r²SCAN+rVV10+SOC run on Y6AsSe5 in #12, Cl on the Se site (site 2 of 3), 1 in 15 finished: D(E) averaged from about 0.4 eV below to about 0.4 eV above E_F = 0.457 states/eV per atom
MS-PBEl run on Co4Ni in #87 finished: D(E) averaged from about 0.4 eV below to about 0.4 eV above E_F = 0.871 states/eV per atom, near-E_F spin polarization = -67.19 %, largest atomic spin magnetic moment = 1.840 μB
MS0 run on Mg4Pt3 in #166, Ni on the Pt site (14-fold site), 1 in 12 finished: D(E) averaged from about 0.4 eV below to about 0.4 eV above E_F = 0.344 states/eV per atom
OFR2 run on Mo4Cr3 in #65, W on the Mo site (14-fold site), 1 in 16 finished: D(E) averaged from about 0.4 eV below to about 0.4 eV above E_F = 0.959 states/eV per atom
LDA run on TiNb5C3 in #146, neutral Nb vacancy (site 3 of 3), 36-atom cell finished: D(E) averaged from about 0.4 eV below to about 0.4 eV above E_F = 0.668 states/eV per atom
HSE run on HfRhPtZn in #119 finished: D(E) averaged from about 0.4 eV below to about 0.4 eV above E_F = 0.234 states/eV per atom
r²SCAN run on CuAl2-type Fe2B, Ge on the Fe site, 1 in 16 finished: D(E) averaged from about 0.4 eV below to about 0.4 eV above E_F = 0.485 states/eV per atom, near-E_F spin polarization = -44.27 %, cell spin magnetic moment = 33.06 μB, largest atomic spin magnetic moment = 2.539 μB
r²SCAN run on Zr2CS MAX phase (remark: doubtful: the average over energy may be far from the value at the Fermi level itself, and can even change the other way) finished: D(E) averaged from about 0.4 eV below to about 0.4 eV above E_F = 0.229 states/eV per atom
r²SCAN+SOC run on Nb2W2S7Te in P1 finished: D(E) averaged from about 0.4 eV below to about 0.4 eV above E_F = 0.449 states/eV per atom
r²SCAN run on Zr2MnPt9 in #123 finished: D(E) averaged from about 0.4 eV below to about 0.4 eV above E_F = 0.506 states/eV per atom, near-E_F spin polarization = 11.27 %, largest atomic spin magnetic moment = 4.297 μB
r²SCAN+SOC run on MgGa6Al in #123 finished: D(E) averaged from about 0.4 eV below to about 0.4 eV above E_F = 0.347 states/eV per atom
LDA run on In5As3Sb2 in C2/m, neutral Sb vacancy, 30-atom cell finished: D(E) averaged from about 0.4 eV below to about 0.4 eV above E_F = 0.470 states/eV per atom